PBEsol gives w-AlN:Sc with Sc at 33.3% of cation sites ((0001) film, -2% biaxial strain, one Al₃₂Sc₁₆N₄₈ SQS, single-domain) (remark: not checked against measurements) a piezoelectric constant d33,f of a clamped film (along its normal) of 7.88 pm/V.
a mean-field microkinetic model on optB88-vdW//rev-vdW-DF2 (worse than guessing on published processes) predicts that the thermal ALD cycle for NiSi₂ on the Si-terminated (111) face of NiSi₂ (first half-cycle Ni(Me-amd)2, second half-cycle SiH₂I₂) (doses: 10 Pa for 2 s then 100 Pa for 10 s, with 5 s purges, Me-amd: N,N'-dimethylacetamidinate) (remark: this model missed its lab check; growth from the precursor alone may be false; the precursor already loosens a ligand as it lands; the model has no sink for the precursor's carbon, so any that stays limits growth; saturation is unsure, as dense layers rebuild the surface; no growth of NiSi2, with solid Si3N4 favoured; that may be false, as this functional puts deposition too far uphill; not yet steady) has a net Ni growth per cycle (100 °C) of 0.018 atoms/nm² and a net Si growth per cycle (100 °C) of 0.00 atoms/nm².